MoTeO$_6$ (R$\bar{3}$, rhombohedral) was studied in DFT (r2SCAN), where its computed band gap equals 1.99 eV. Ca$_3$Ni$_2$Zn$_2$P$_4$ (P$\bar{3}$m1, trigonal) was studied in DFT (r2SCAN), where its magnetisation equals 0.032 T and its spin polarisation at Fermi level equals -38 %. Within r2SCAN+U, K2NaNpCl6 (P21/c) is found to have an energy above hull of 29 meV/atom and a density of 3.10 g/cm³. Ce$_5$Ru$_3$Al$_2$ (R3, rhombohedral) was studied in DFT (r2SCAN), where its mean Bader basin volume (Ce) equals 22.9 Å³, its mean Bader basin volume (Ru) equals 29.0 Å³ and its mean Bader basin volume (Al) equals 14.3 Å³.